Calculated properties

AuHfMgRu (F-43m, No. 216) / PET-MAD-S 1.6 (machine-learned potential) (remark: without LO-TO splitting) / top optical phonon 271 cm-1